Simulation summary

GLLB-SC gives vacancy-ordered double perovskite rubidium hexachlorotellurate an electron band mass of 0.79 mₑ.